DFT results

TPSSh gives trigonal PbMnZnF<sub>6</sub> (P312) a net spin moment of 0.56 μB per atom.

DFT-PBEsol gives tetragonal Cr<sub>2</sub>Pt<sub>3</sub>Cu (P4/mmm) a net spin moment of 0.14 μB per atom.